With r2SCAN+rVV10, we obtain for Rb6AlSb3 [P21/m] a G of 8 GPa and a modulus of elasticity of 21 GPa.

With r2SCAN, we obtain for the thallium tantalum fluoride Tl2TaF7 [#14] a G of 7 GPa and a modulus of elasticity of 20 GPa.